Computed values

- reaction Rh(hfac)(CO)2* → Rh(CF3C(O)CC(CF3)O)(CO)2* + H* on Rh(111), hfac: hexafluoroacetylacetonate: r2SCAN+rVV10//rev-vdW-DF2 (remark: this method puts whole depositions too far uphill; the slab's lower magnetic state isn't used) ΔE_rxn (species adsorbed separately) 0.29 eV
- CH3C(O)2CHC(CH)O* dissociation to CH3C(O)2CC(CH)O* + H* at the (10-15) surface of ruthenium: rev-vdW-DF2 (remark: not checked against measurements) ΔE_rxn (species adsorbed separately) -0.30 eV
- amorphous TiO2 with 4.1 OH per nm², reaction O-H* + HfCp(NMe2)3 → O-Hf(C5H5)(NMe2)2* + HNMe2 (HfCp(NMe2)3 = (cyclopentadienyl)tris(dimethylamido)hafnium), 1.46 nm² cell: optB88-vdW//r2SCAN+rVV10 (remark: not checked against measurements; one patch of a glass that a learned potential made) ΔE_r for forming the adsorbed products from the non-interacting reactants -3.35 eV, ΔE, separated reactants → separated products -1.82 eV, desorption energy of the gaseous by-product 1.52 eV
- reaction MoCp(CO)2* → Mo(CO)2* + (Cp)* on Mo(110): optB88-vdW//rev-vdW-DF2 (remark: this method puts whole depositions too far uphill) ΔE_rxn (species adsorbed separately) 0.70 eV
- CHNH2(ads) → NH2(ads) + CH(ads) on δ-Ni2Si(100) with Ni termination, axes b < a < c: RPBE//rev-vdW-DF2 (remark: not checked against measurements) ΔE_rxn (species adsorbed separately) -0.20 eV
- CH2CNH(ads) → CH2CN(ads) + H(ads) on Si-terminated CoSi2(111): optB88-vdW//rev-vdW-DF2 (remark: not checked against measurements) ΔE_rxn (species adsorbed separately) 0.60 eV
- amorphous Ta2O5 surface with an OH density of 4.7 nm⁻², reaction [C5H13O2Si]* + Ru(tmm)(CO)3 → [C5H13O2Si]Ru(tmm)(CO)2* + CO (Ru(tmm)(CO)3 = tricarbonyl(trimethylenemethane)ruthenium) at a full inhibitor layer of trimethoxy(propyl)silane (bound by Si(nPr)(OMe)3 + H* → SiC5H13O2* + CH4O; 1.6 per nm²), less one molecule per cell,, A = 1.27 nm² per cell: ωB97M-V//r2SCAN+rVV10 (remark: not checked against measurements; one patch of a glass that a learned potential made; the slab has a lower form) ΔE_r for forming the adsorbed products from the non-interacting reactants 0.41 eV, ΔE, separated reactants → separated products 0.73 eV
- otherwise bare Si(001)-(2×1) with one P atom immediately beneath the site, reaction SiH2Cl* → SiH2* + Cl* (decomposition of an adsorbed fragment; the group's Cl moves to a surface Si atom that is three or more bonds from its site, and its Si atom bonds to a surface Si atom that is two bonds from its site) at the two atoms of one dimer (Si-SiH2Cl and Si-Cl), A = 2.36 nm² per surface cell: r2SCAN+rVV10 (remark: not checked against measurements; a state with two lone dangling bonds may have a lower, spin-polarized form; its electronic state is in doubt) energy change of the reaction -0.88 eV
- the reaction Al(CH3CH(CH2)CH3)* → Al* + CH3CH(CH2)CH3* on Al/Co-terminated CoAl(110): RPBE//rev-vdW-DF2 (remark: this method puts whole depositions too far uphill) ΔE_rxn (species adsorbed separately) 1.10 eV
- otherwise H-passivated Si(001)-2×1 surface, reaction AsH2* + H* → AsH* + H2(g) (elimination from an adsorbed fragment; the group's H leaves with the other site's H) at neighbouring atoms of two dimers in one row (Si-AsH2 and Si-H), A = 2.36 nm² per surface cell: RPBE//r2SCAN+rVV10 (remark: not checked against measurements; the path's product lies well above the lowest) reaction energy to the adsorbed products, before desorption 1.87 eV
- breakdown of Ti(CH3)Cl3 already adsorbed on N/Ti-terminated TiN(100) into TiCl3* and CH3*: optB88-vdW//rev-vdW-DF2 (remark: this method puts whole depositions too far uphill) ΔE_rxn (species adsorbed separately) 0.96 eV
- reaction AlH2(Me-amd)* → AlH(Me-amd)* + H* on Al/Rh-terminated RhAl(110), Me-amd: N,N'-dimethylacetamidinate: RPBE//rev-vdW-DF2 (remark: this method puts whole depositions too far uphill) ΔE_rxn (species adsorbed separately) -0.03 eV
- the reaction AlHCl* → AlH* + Cl* on W(110): RPBE//rev-vdW-DF2 (remark: this method puts whole depositions too far uphill) ΔE_rxn (species adsorbed separately) 0.45 eV
- amorphous SiO2 surface with an OH density of 4.1 nm⁻², reaction O-H* + PH2(tBu) → O-PH2* + isobutane (PH2(tBu) = (tert-butyl)phosphine), A = 1.45 nm² per cell: r2SCAN+rVV10 (remark: not checked against measurements; one patch of a glass that a learned potential made; the slab has a lower form) ΔE, separated reactants → separated products -0.38 eV
- reaction C2H2* → 2 CH* on Ir(111) precovered with 7.8 CH per nm², in-plane cell area 1.03 nm²: RPBE//rev-vdW-DF2 (remark: not checked against measurements) ΔE_rxn (species adsorbed separately) -0.08 eV
- amorphous Si3N4 with 4.3 NH2 and 4.3 NH per nm², reaction N-H* + TaCl5 → N-TaCl4* + HCl, 1.16 nm² cell: r2SCAN+rVV10 (remark: not checked against measurements; its edge-sharing tetrahedra may be unusually reactive; one patch of a glass that a learned potential made; the slab has a lower form) ΔE, separated reactants → separated products -0.70 eV